We ran LDA+U on tin dioxide (space group P3_221) (remark: doubtful) and found that its harmonic average of the effective mass of holes over crystal directions is 7.620 m_e.
When MnI2 (space group C2/m) (+1.2% uniaxial strain along [010]) is calculated with LDA, the harmonic average of the effective mass of holes over crystal directions is 0.657 m_e, the largest single-site spin moment (m_max) is 4.169 Bohr magnetons, the total energy per atom referenced to zero strain is 0.696 meV atom⁻¹ and the axial stress under uniaxial loading (tensile positive) is 0.597 GPa. As measured, unstrained MnI2 (CdI2 type, P-3m1) has an ordered moment of 4.6 μB (for Mn, helimagnetic phase).
When a 2D slab of Sb2Se2Te (in-plane strain: -1.6%, biaxial) is calculated with LDA, the harmonic average of the effective mass of holes over crystal directions is 0.224 m_e, the total energy per atom referenced to zero strain is 4.519 meV atom⁻¹ and the avg. in-plane σ2D (tension > 0) is -1.577 N/m.
We ran mBJ on PbH2GeO4 (space group I-42d) (at 6 GPa) and found that its harmonic average of the effective mass of holes over crystal directions is 2.186 m_e.